First-principles data

We ran DFT-r2SCAN on TaAl3 [I4/mmm] (D022 structure, in tension along [101], other stresses relaxed) and found that its d(Ta–Al) of the most stretched bond at tensile strain ε = 0% is 2.861 Å, its d(Ta–Al) of the most stretched bond at tensile strain ε = 1% is 2.888 Å, its d(Ta–Al) of the most stretched bond at tensile strain ε = 2.5% is 2.931 Å, its d(Ta–Al) of the most stretched bond at tensile strain ε = 5% is 3.005 Å, its d(Ta–Al) of the most stretched bond at tensile strain ε = 7.5% is 3.083 Å and its d(Ta–Al) of the most stretched bond at tensile strain ε = 10% is 3.167 Å.